Crystal  System  Functional  Remark  Δ_rH(298 K) [eV]
reaction 3 IrF6(g) + 11/2 SiH2Cl2(g) → Ir3Si(s) + 9/2 SiF4(g) + 11 HCl(g)  -  ωB97M-V with measured sublimation enthalpies and rev-vdW-DF2's formation energy of the solid  this method missed its lab check  -39.42
reaction 2 Rh(CH2CHCH2)(CO)2(g) + 9 AlH(CH3)2(g) → Rh2Al9(s) + 3 C2H2(g) + 4 CO(g) + 2 H2(g) + 9 CH3(g) + 9 CH4(g)  -  ωB97M(2) with measured sublimation enthalpies and rev-vdW-DF2's formation energy of the solid  the same calculation in ωB97M-V missed its lab check  8.77
reaction Ir(CH2CHCHCH2)Cp(g) + 3 CH3OH(g) → Ir(s) + 9/2 C2H2(g) + 3 CO(g) + 7 H2(g)  -  ωB97M-V with measured sublimation enthalpies  this method missed its lab check  11.36
reaction 2 Co(acac)2(g) + 9 Al(CH3)3(g) → Co2Al9(s) + 5/6 CH3CHCH2(g) + 21/2 C2H4(g) + 8 CO(g) + 31/2 CH4(g)  acac: acetylacetonate  ωB97M-V with measured sublimation enthalpies and rev-vdW-DF2's formation energy of the solid  this method missed its lab check  3.60
the reaction 6 MoOCl3(g) → Mo(s) + 4 MoOCl4(g) + MoO2Cl2(g)  -  CCSD(T) with measured sublimation enthalpies  -  -0.01
reaction 3 Ir(acac)(CO)2(g) + 5 SiH3N(CH3)2(g) → Ir3Si5(s) + 3 CH3C(O)CHCCH2(g) + 2 CH3NCH2(g) + 3 HCN(g) + 9 CO(g) + 35/2 H2(g)  acac: acetylacetonate  ωB97M(2) with measured sublimation enthalpies and rev-vdW-DF2's formation energy of the solid  the same calculation in ωB97M-V missed its lab check  16.20
reaction W((CH3)3CN)2(N(CH3)2)2(g) + 5 SiH2I2(g) → WSi2(s) + 2 CH3C(CH2)CH3(g) + 2 CH3NCH2(g) + 3 SiI2(g) + 2 H2(g) + 2 NH3(g) + 4 HI(g)  -  ωB97M-V with measured sublimation enthalpies and rev-vdW-DF2's formation energy of the solid  this method missed its lab check  7.21
the reaction RuCp2(g) + 10 O2(g) → Ru(s) + 10 CO2(g) + 5 H2(g)  -  ωB97M-V with measured sublimation enthalpies  this method missed its lab check  -42.28
reaction Cu(P(CH3)3)(acac)(g) + 3 Al(CH3)3(g) → CuAl2(s) + Al(acac)(CH3)2(g) + P(CH3)3(g) + 7/3 CH3CCH(g) + 35/6 H2(g)  acac: acetylacetonate  ωB97M-V with measured sublimation enthalpies and rev-vdW-DF2's formation energy of the solid  this method missed its lab check  3.56
reaction Ti(C₆H₆)₂(g) + 2/3 Si₃H₈(g) → TiSi₂(s) + 2 C₆H₆(g) + 8/3 H₂(g), per Ti(C₆H₆)₂ consumed  -  ωB97M-V with measured sublimation enthalpies and rev-vdW-DF2's formation energy of the solid  this method missed its lab check  -3.03
reaction Co(CO)3(NO)(g) + 2 SiH4(g) → CoSi2(s) + 3 CO(g) + 3/2 H2(g) + NH3(g) + H2O(g)  -  ωB97M-V with measured sublimation enthalpies and rev-vdW-DF2's formation energy of the solid  this method missed its lab check  -5.24
the reaction Co(iPr-dad)2(g) + 3/2 Al(CH3)2Cl(g) → CoAl(s) + 1/2 AlCl3(g) + 23/6 CH3CHCH2(g) + 4 HCN(g) + 7/2 CH4(g)  iPr-dad: 1,4-diisopropyl-1,4-diazabutadiene  ωB97M-V with measured sublimation enthalpies and rev-vdW-DF2's formation energy of the solid  this method missed its lab check  3.52
reaction PtCl2(CO)2(g) + Si2H6(g) → PtSi(s) + SiCl2(g) + 2 CO(g) + 3 H2(g)  -  CCSD(T) with measured sublimation enthalpies and rev-vdW-DF2's formation energy of the solid  -  -1.58
reaction Ti(CH3CH(CH3)O)4(g) + Al(CH3CH(CH2)CH3)3(g) → TiAl(s) + 47/16 CH3C(CH2)CH3(g) + 15/4 CH3CH(CH3)OH(g) + 1/4 CH3CHCH2(g) + 1/4 CO(g)  -  ωB97M(2) with measured sublimation enthalpies and rev-vdW-DF2's formation energy of the solid  the same calculation in ωB97M-V missed its lab check  5.74
reaction 3 MoH2Cp2(g) + 2 Si2Cl6(g) → Mo3Si(s) + 3 SiCl4(g) + 6 CpH(g)  -  ωB97M-V with measured sublimation enthalpies and rev-vdW-DF2's formation energy of the solid  this method missed its lab check  -2.81
reaction Rh(EtCp)(cod)(g) + 9/4 CH3CH2OH(g) → Rh(s) + 9/4 CH2CO(g) + 15/2 C2H4(g)  cod: 1,5-cyclooctadiene  ωB97M(2) with measured sublimation enthalpies  the same calculation in ωB97M-V missed its lab check  7.43